| crystal | symmetry | case | method | remark | result |
|---|---|---|---|---|---|
| In7N2P5 | Cm | - | r2SCAN | doubtful: it includes the strain energy of another functional's geometry | E<sub>f</sub> -0.20 eV/atom |
| WMo2 | P-3m1 | (0001) surface, 10.9 Å film | r2SCAN+rVV10 | doubtful: it includes the strain energy of another functional's geometry | surface energy σ 3.61 J/m2 |
| FeMoSi<sub>2</sub> | P2<sub>1</sub> | (0 0 1) facet, 4.7 Å film | PBE | - | density of states within about 0.2 eV of the Fermi energy 0.887 states/eV per atom; degree of spin polarisation around E<sub>F</sub> -31.58 %; maximum atom-resolved spin moment 1.837 Bohr magnetons |
| CsY | - | (10-10) film, about 8 Å thick, with K for the outermost Cs | LDA | - | WF 2.52 eV |